non-crystalline SiOₓ of composition x = 1.75 (Si40O70 cell), one N2 molecule, at one cell's bottleneck, in a ring of 7 Si and 7 O atoms, centred 1.9 Å from the nearest atom of the undisturbed glass, closest contact N to O 2.51 Å, at the transition state | r2SCAN+rVV10 (remark: the glass is a bond-switching model) | net Bader charge on the molecule: -0.02 e | intramolecular bond length: 1.112 angstrom | max. glass-atom displacement: 0.92 angstrom | strain energy stored in the glass: 0.66 eV
amorphous MgAl2O4, one N2 molecule, at one cell's bottleneck, in a ring of 3 Al, 2 Mg and 5 O atoms, centred 1.63 Å from the nearest atom of the undisturbed glass, closest contact N to O 2.28 Å, at the transition state | r2SCAN+rVV10 (remark: a learned potential made the glass; bonds of the glass change; a lower path may be missing) | net Bader charge on the molecule: -0.30 e | intramolecular bond length: 1.126 angstrom | max. glass-atom displacement: 1.81 angstrom | strain energy stored in the glass: 2.92 eV